orthorhombic Cs$_{2}$PtP$_{2}$ (space group #63), neutral $\mathrm{V_{Cs}}$ defect (14-fold site), simulation box of 30 atoms; r2SCAN (remark: doubtful: the moment doesn't fit the electron count, so bands are partly filled on this k-mesh); net spin moment of the cell: 0.500 μB; largest spin moment on one atom: 0.082 μB
cubic V$_{4}$Co$_{3}$Os (space group #229); r2SCAN; density of states within about 0.4 eV of the Fermi level: 0.710 states/eV per atom; spin polarisation near the Fermi level: 65.13 %; shear modulus (Hill average): 93.16 GPa; Young's modulus (Hill average): 246.5 GPa; highest zone-centre vibration of the computed cell: 309.4 cm⁻¹; largest spin moment on one atom: 1.556 μB
CsIO3 (space group Pmn21), Ge substituting for I, 1 in 6; LDA; net spin moment of the cell: 1 μB; largest spin moment on one atom: 0.340 μB
InGaAl2P4 (space group I-4), Si substituting for Al (site 2 of 2), 1 in 10; r2SCAN; computed widest gap near the Fermi level: 1.917 eV; computed gap between filled and empty levels: 0.000 eV
orthorhombic Nb$_{4}$VRu (space group #65); PET-OMAD-S (machine-learned potential); shear modulus (Hill average): 55.25 GPa; Young's modulus (Hill average): 150.3 GPa; highest zone-centre vibration of the computed cell: 252.2 cm⁻¹; energy of mixing from Nb5Ru and V5Ru in the Cmmm structure: 46.23 meV/atom; Poisson's ratio (Hill average): 0.360; longitudinal speed of sound in a polycrystal: 5.279 km/s
orthorhombic Mg$_{2}$YAu(100) (space group #63), film thickness 10.9 Å; r2SCAN; surface energy: 1.11 J/m2
orthorhombic Ti$_{3}$PN(110) (space group #63), film thickness 6.0 Å; PBEsol; work function: 3.52 eV
monoclinic Al$_{6}$AsSb$_{5}$(100) (space group #5), film thickness 19.3 Å; r2SCAN; surface energy: 0.65 J/m2
tetragonal BaIr$_{2}$As$_{2}$ (space group #139); PET-MAD-S 1.6 (machine-learned potential); volume: 21.4 Å³/atom
Cu4MnTe3Se (space group Cm); r2SCAN; mean distance from Se to its 5 nearest neighbours: 2.449 Å; mean distance from Te to its 5 nearest neighbours: 2.602 Å
hexagonal La$_{2}$PtSe (space group #194); r2SCAN; computed band gap: 0.00 eV
rhombohedral Rh$_{4}$Co(11-20) (space group #166), film thickness 5.3 Å; PBEsol; density of states within about 0.2 eV of the Fermi level: 1.864 states/eV per atom; spin polarisation near the Fermi level: -3.42 %; largest spin moment on one atom: 1.943 μB
NbMoN (space group P4/nmm), (100) surface, 12.3 Å film; r2SCAN; mean distance to the nearest neighbour: 2.120 Å; distance between the film's outermost nuclei: 10.83 Å; shortest distance between two atoms: 1.983 Å
monoclinic TlZnCl$_{3}$ (space group #12); PBEsol; lowest optical phonon at the zone centre (negative if imaginary): 28.00 cm⁻¹
tetragonal Hf$_{3}$Zn$_{2}$In(101) (space group #123), film thickness 11.7 Å; r2SCAN; computed band gap: 0.00 eV
Cd2Zn3S4Se (space group Imm2); PBEsol; mean electron mass: 0.13 m_e